Computed values

HSEsol predicts that orthorhombic SmAlO3 (remark: of the electrons alone, at long wavelengths) has a refractive index n of 1.99 and a birefringence Δn of 0.0338.

BLYP predicts that rocksalt PbSe (remark: of the electrons alone, at long wavelengths) has a refractive index n of 4.23 and a birefringence Δn of 0.000. In experiments on it, the refractive index is 4.59 (298 K, wavelengths above 3 um).